Calculated properties

Calculations on zinc-blende MnN (F-43m) (-2% biaxial strain in the (110) plane) with PBEsol yield a calculated energy gap of 0.00 eV.

With HSE06, we obtain for InGaAl₂N₄ (#111) a calculated energy gap of 3.12 eV.

With rev-vdW-DF2, we obtain for ordered SnS₀.₂₅Te₁.₇₅ (#6) a calculated energy gap of 0.00 eV.

Calculations on In₄BAsSb₄ (#166) with SCAN yield a calculated energy gap of 0.00 eV.

With LDA, we obtain for ordered In₀.₂₅Al₀.₇₅As (#38) (-1.5% biaxial strain parallel to (010), zero out-of-plane strain) a calculated energy gap of 1.06 eV.

Calculations on ilmenite-type ZnSiO3 (R-3) (at 4.5 GPa) with PBEsol yield a calculated energy gap of 4.06 eV.

With HSE06, we obtain for lithium niobate (LiNbO₃) (#14) a calculated energy gap of 4.89 eV. Measurements on LiNbO3 (trigonal, R3c) find a band gap of 4.0 eV.

With mBJ, we obtain for MoWS₂Te₂ (#187) (biaxially strained by +0.75% in the (0001) plane) a calculated energy gap of 0.00 eV.

Calculations on orthorhombic zinc silicon nitride with HSE06@PBE yield a calculated energy gap of 4.67 eV.

With r2SCAN, we obtain for rocksalt zinc oxide (#225) a calculated energy gap of 1.47 eV. Measurements on ZnO (phase not stated) find a band gap of 3.35 eV (bulk literature value).

With PBEsol, we obtain for BaSrZr2O6 (Amm2) a calculated energy gap of 3.24 eV.

Calculations on LaLuAl₂O₆ (#123) with HSE06@PBE yield a calculated energy gap of 4.94 eV.